formula  method  remark  minimum adsorbate–surface Si–Sc distance [Å]  minimum adsorbate–surface H–Sc distance [Å]  maximum Si-H bond length within the adsorbate [Å]  d_Si–Si of the adsorbed species [Å]
Si3H8 adsorbed on Sc/Si-terminated ScSi(010) (axes c < a < b)  rev-vdW-DF2  some starts fell apart, so it may be short-lived  2.72  1.96  1.73  2.37